The (1 0 1) surface of Ca-Al-Sn compound Ca4AlSn3 in I4/mcm (8.0 Å thick film) was studied in DFT (LDA), where its mean density of states in a window of roughly ±0.2 eV centred on EF equals 0.498 states/eV per atom.
The (1 0 0) surface of baryte (BaSO4) (8.8 Å thick film) was studied in DFT-HSE06, where its electron affinity equals 0.8 eV.
Within DFT-HSE06, a Se_{As} center in FrRb2Ag3As2 (francium rubidium silver arsenide) in R-3m (1 in every 8 substituted) is found to have a theoretical largest gap near EF of 1.792 eV and a theoretical occupied-unoccupied gap of 0.000 eV.
Within DFT-HSE06, the (0 0 1) surface of Ca-Mg-Ir compound CaMg2Ir in Cmcm (12.0 Å thick film) is found to have a theoretical E_gap of 0.0 eV.
Within GAM, an Al_{Zn} center in Sc-Ag-Zn compound Sc4AgZn in P4/mmm (1 in every 4 substituted) is found to have a mean density of states in a window of roughly ±0.4 eV centred on EF of 1.360 states/eV per atom.
Cs2KNaAu2As2 in Pm was studied in DFT-r2SCAN, where its hole eff. mass (directional harmonic avg.) equals 1.418 mₑ.
Sr2ZnPAs(1 1 0) in Cmc2_1 (16.3 Å thick film) was studied in HISS, where its theoretical E_gap equals 1.5 eV.
Within HSEsol, a V_{O}^{0} center (site 2 of 3) in LiLa2ReO6 (lithium lanthanum rhenium oxide) in P2_1/c (40 atoms/cell) is found to have a theoretical largest gap near EF of 1.091 eV, a theoretical occupied-unoccupied gap of 1.091 eV, a total spin moment ms of the cell of 10 μB and a maximum local spin moment of 1.625 μB.
Within DFT-PBEsol, the Mg-Zr-Ir-Co compound MgZrIrCo in F-43m is found to have a mean density of states in a window of roughly ±0.4 eV centred on EF of 0.437 states/eV per atom.
The (001) surface of CsAgSe4 in P212121 (13.9 Å film) was studied in PBEsol+D3(BJ), where its electron affinity equals 2.6 eV.
A C_{i}^{0} center in hexagonal NbB2 (24-atom supercell, Nb-rich conditions) was studied in DFT-PBEsol, where its formation energy E_f equals 6.2 eV.
Within PET-OMat-S (machine-learned potential), the (10-11) surface of IrCo in P-3m1 (8.8 Å film) is found to have a surface energy σ of 2.7 J m⁻².
Within GAM, a Ni_{Pt} center (12-fold site) in Pt-Sn compound Pt5Sn2 in P4/mmm (1 in every 20 substituted) is found to have a mean density of states in a window of roughly ±0.4 eV centred on EF of 0.333 states/eV per atom.
A (11-20) thin film of Y2AsSb (roughly 8 angstroms thick, using the ordered phase's crystallographic axes, outermost yttrium atoms replaced by lutetium) was studied in DFT-r2SCAN, where its electron affinity equals 4.1 eV.
Within DFT-r2SCAN, CsCd2BO3Cl2 in R32 is found to have a single-crystal elastic constant C44 of 3.65 GPa, a maximum phonon frequency at Γ (simulation cell) of 1223 cm-1, a Hill-averaged Poisson ratio of 0.363, a longitudinal acoustic velocity (polycrystalline average) of 3.262 km s⁻¹, a polycrystalline shear wave velocity of 1.514 km s⁻¹ and an elastic-constant Debye temperature TD of 169.0 K.
Within DFT-r2SCAN, a V_{La}^{0} center (next to 3 Bi and 3 Te) in La8Bi4SbTe3 in R-3m (32 atoms/cell) is found to have a mean density of states in a window of roughly ±0.4 eV centred on EF of 0.298 states/eV per atom.